Q: What does WC give for CdMg3ZnS2Te3 [Cm] (remark: doubtful: it includes the strain energy of another functional's geometry)?
A: The energy of mixing from CdZn4S2Te3 and CdMg4S2Te3 in the Cm structure is 36.98 meV/atom.